compound & space group & system & functional & remark & result \\
\hline
hafnium zirconate & Pc & carbon dopant on an oxygen site, polar orthorhombic phase, Hf and Zr in alternate (001) planes, charge +3, spin 1/2, on the O site with 2 Hf and 2 Zr at a mean 2.19 Å, about C1 symmetry, nucleus: O with 2 Zr at 2.12 to 2.30 Å and 2 Hf at 2.12 to 2.33 Å, 2.76 Å from the atom with the most spin & PBEsol on HSE06 geometries & the sign means little, as η is near 1 & e²qQ/h for ¹⁷O 0.77 MHz \\
InGaZnO4 & P2/m & Ir on Ga's site, Ga and Zn ordered in rows, charge +1, spin 1/2, about Cs symmetry, nucleus: O with 1 Ga at 1.89 Å, 1 Ir at 1.94 Å and 1 Zn at 2.06 Å, 1.94 Å from the atom with the most spin, mean of 2 alike & r2SCAN on HSE06 geometries & - & e²qQ/h for ¹⁷O 7.80 MHz; net spin within the atom's Voronoi cell 0.087 electrons \\
α-Al2O3 & R-3c & interstitial H next to interstitial O, charge 0, spin 1/2, about C1 symmetry, nucleus: O with 1 H at 1.00 Å and 2 Al at 1.82 to 1.95 Å, part of the defect, 1.86 Å from the atom with the most spin & r2SCAN on HSE06 geometries & this charge is never the stable one & e²qQ/h for ¹⁷O -3.19 MHz; net spin within the atom's Voronoi cell 0.342 electrons \\
β-gallium sesquioxide & C2/m & oxygen-aluminum pair (O_i–Al_Ga), charge +1, spin 1/2, on the Ga site with 6 O at a mean 2.00 Å, about C1 symmetry, nucleus: O with 1 O at 1.31 Å and 1 Al at 1.91 Å, part of the defect and with the most spin & r2SCAN on HSE06 geometries & - & e²qQ/h for ¹⁷O 14.4 MHz; net spin within the atom's Voronoi cell 0.482 electrons \\
rutile TiO2 & P42/mnm & Al on Ti's site, charge 0, spin 1/2, about C1 symmetry, nucleus: O with 2 Ti at 1.89 to 1.98 Å and 1 Al at 1.94 Å, 2.69 Å from the atom with the most spin & r2SCAN on HSE06 geometries & - & e²qQ/h for ¹⁷O -1.71 MHz; net spin within the atom's Voronoi cell 0.034 electrons \\
zircon (ZrSiO4) & - & vacancy on the oxygen sublattice, charge -1, spin 1/2, about Cs symmetry, nucleus: O with 1 Si at 1.61 Å and 2 Zr at 2.21 to 2.26 Å, 2.26 Å from the atom with the most spin & DFT-HSE06 & the sign means little, as η is near 1 & e²qQ/h for ¹⁷O 2.77 MHz; quadrupolar asymmetry parameter ηQ 0.92 \\
alpha-quartz silicon(IV) oxide & - & hydrogen-vacancy pair (H_i–V_Si), charge +1, spin 1, about C1 symmetry, nucleus: O with 2 Si at 1.69 to 1.70 Å, part of the defect, 2.87 Å from the atom with the most spin & r2SCAN on HSE06 geometries & - & e²qQ/h for ¹⁷O -7.48 MHz; net spin within the atom's Voronoi cell 0.001 electrons \\
β-trisilicon tetranitride & P6_3/m & oxygen-vacancy pair (O_i–V_Si), charge +3, spin 1/2, about C1 symmetry, nucleus: O with 2 N at 1.37 to 1.41 Å, part of the defect, 1.37 Å from the atom with the most spin & r2SCAN on HSE06 geometries & - & e²qQ/h for ¹⁷O 17.3 MHz; net spin within the atom's Voronoi cell 0.058 electrons \\
m-hafnium(IV) oxide & - & niobium dopant on a hafnium site, charge -1, spin 1, about C1 symmetry, nucleus: O with 3 Hf at 2.13 to 2.21 Å and 1 Nb at 2.22 Å, 2.22 Å from the atom with the most spin & r2SCAN on HSE06 geometries & - & e²qQ/h for ¹⁷O -0.70 MHz; net spin within the atom's Voronoi cell 0.063 electrons \\
hexagonal lanthanum sesquioxide & P-3m1 & fluorine dopant on an oxygen site, charge 0, spin 1/2, on the O site with 6 La at a mean 2.73 Å, about C3v symmetry, nucleus: O with 4 La at 2.33 to 2.46 Å, 2.46 Å from the atom with the most spin, mean of 3 alike & PBEsol on HSE06 geometries & this charge is never the stable one; the defect's images may have set the spin's place; the sign means little, as η is near 1 & e²qQ/h for ¹⁷O 0.88 MHz \\
wurtzite ZnO & P63mc & Sn on Zn's site next to a vacancy of Zn, charge +1, spin 1/2, about C1 symmetry, nucleus: O with 4 Zn at 1.96 to 1.99 Å, 3.0 Å from the atom with the most spin & r2SCAN on HSE06 geometries & - & e²qQ/h for ¹⁷O -0.68 MHz; net spin within the atom's Voronoi cell 0.045 electrons \\
MgO & Fm-3m & N on O's site, charge 0, spin 1/2, about D3d symmetry, nucleus: O with 6 Mg at 2.10 to 2.12 Å, 2.96 Å from the atom with the most spin, mean of 6 alike & r2SCAN on HSE06 geometries & - & e²qQ/h for ¹⁷O -0.38 MHz; net spin within the atom's Voronoi cell 0.029 electrons \\